Bi2Ni6O11 (P-1) | r²SCAN+U | ΔEf -1.07 eV per atom
LiMg2AlS4 (Pmn2_1) | DFT (PBE) | V/N 21.7 Å³/atom